compound  symmetry  method  result
orthorhombic perovskite SrOsO3  -  r²SCAN, for the best-conducting or the mean polarisation  Epl of the lowest plasmon mode (best-conducting or average polarization) 1.47 eV
HfTe3  P21/m  r²SCAN+rVV10  integrated solar absorptance A_sol of an optically flat surface 57 %; LSPR quality factor −ε′/ε″ (λ = 1550 nm) 0.31; reflectance at 1550 nm 45 %; absolute reflectance anisotropy between polarizations at 1550 nm 55 points